DFT results

1. α-cristobalite SiO2(101) with 4.9 single silanols per nm², band of the bend of CH bonded to two C and Hf (the 5th highest in wavenumber of 5 such; 3 modes per cell) at the reacting site before the step O-Hf(C5H5)(OH)2* + H2O → O-Hf(OH)3* + CpH (earlier: HfCp(NMe2)3 binds at O-H and loses NMe2 as HNMe2, then H2O replaces the grafted group's NMe2 with OH, releasing HNMe2 (twice)), 1.6 nm² cell: rev-vdW-DF2 (remark: such values missed their lab check in r2SCAN+rVV10) harmonic wavenumber (intensity-weighted mean) 793 cm-1